Simulation summary

DD-RSH-CAM gives Au at an interstitial site (Auᵢ) in diamond-cubic Ge (remark: the guest may have taken a host atom's site) a d_min(Au–Ge), q = -1 of 2.34 Å.